First-principles data

Q: What does HSE06 on r2SCAN+rVV10 geometries give for t-ZrO2 (P42/nmc) with 3.12% N on the anion sites and 1.56% compensating O vacancies (per O site) (clamped to the polar phase's (001) plane at +2% biaxial strain, in its own lowest orientation, Zr32O61N2 cell) (remark: not checked against measurements; the tetragonal cell is distorted, and is tetragonal only on average)?
A: The highest filled level relative to the polar Pca21 film's (aligned at the anions) is 0.28 eV and the lowest empty level relative to the polar Pca21 film's (aligned at the anions) is 0.46 eV.

Q: What does LAK on r2SCAN geometries give for a Zn atom (bonded to 5 O; 3.89 Å from the defect) at interstitial H (charge -1; as H on metal; nearest metals Zn at 1.8 Å, In at 1.9 Å, Zn at 2.3 Å, Zn at 2.9 Å and In at 3.5 Å) in amorphous In-Zn mixed oxide with a molar In-to-Zn ratio of 2:1 (remark: such values missed their lab check; a learned potential made the glass; usually not the lowest form at this charge)?
A: The quadrupole coupling C_Q of ⁶⁷Zn is 16.1 MHz.

Q: What does LAK ΔSCF on r2SCAN geometries give for an O atom (neighbours Zn at 1.88 Å (which has 4 O), Ga at 1.92 Å (5 O), Zn at 1.95 Å (4 O); 2.62 Å from the defect) at interstitial H (charge -1; as H on metal; nearest metals Ga at 1.5 Å, Zn at 2.8 Å, Zn at 2.9 Å, Ga at 3.1 Å and Ga at 3.2 Å) in amorphous Ga-Zn mixed oxide with a molar Ga-to-Zn ratio of 1:1 (remark: not checked against measurements; a learned potential made the glass; usually not the lowest form at this charge; without the cell's charged background, about 0.2 eV higher per unit of positive charge)?
A: The core-level O 1s binding-energy shift (relative to its element's mean in the defect-free film) is -0.88 eV.

Q: What does rev-vdW-DF2 on r2SCAN+rVV10 geometries give for the reaction In-O + NH3 → In-NH2 + H-O of one molecule with one In-O bond in amorphous phase of In2O3 (at one 2.24 Å bond picked as typical, with the attacked In bonded to 6 O, and the leaving O to 4 In at angles of 99°, 100° and 103° to the bond) (remark: barely checked against measurements; a learned potential made the glass; other bonds change too; probably about 0.2 eV too low, to judge by coupled cluster on molecules; the search is unsure in glasses with a metal; the attacked bond doesn't fully break; includes a lasting rearrangement of the glass)?
A: The transition-state energy (relative to the free gas and the empty glass) is 2.99 eV.